| formula | space group | system | method | remark | spin-resolved residual resistivity for spin aligned with the starting magnetization [μΩ-cm] | residual electrical resistivity of the down-spin subband alone (initial moments taken as spin up) [μΩ-cm] |
|---|---|---|---|---|---|---|
| Ru-Al compound Ru2Al3 | I4/mmm | chemical (antisite) disorder, LRO parameter S = 0.75 (S = 1 ordered, S = 0 random), ferromagnetic starting moments, static lattice, direction-averaged | LDA + Kubo-Greenwood on PBEsol geometries | not checked against measurements; the true value may be far higher, owing to localization; relaxed without spin | 580 | 570 |
| cobalt silicide CoSi2 | Fm-3m | random distribution of Co on the Si sublattice, defect site fraction 5.8/100 overall, 9% on Si sites, FM initial guess, static ions, mean over x, y and z | r²SCAN + Kubo-Greenwood on PBEsol geometries | this functional tends to overestimate metals' moments | 150 | 300 |
| Ru | P63/mmc | random distribution of Co on the Ru sublattice, 12.0 for every 100 sites of the host lattice, starting from ferromagnetic order, stationary atoms, mean over transport directions | LDA + Kubo-Greenwood on PBEsol geometries | functionals differ widely on it | 21 | 21 |
| Ni-Al compound Ni3Al | Pm-3m | random distribution of Al on the Ni sublattice, defect site fraction 12.0/100 overall, 16% on Ni sites, FM initial guess, static ions, mean over x, y and z | LDA + Kubo-Greenwood on PBEsol geometries | spin-orbit coupling, which is left out, would probably raise it; any ferromagnetism of this host is weak, and may not be real | 280 | 280 |